## KAlSb (C2/m)
hybrid DFT (HSE06) results
mean Al–neighbor distance (4 nearest neighbors): 2.756 Å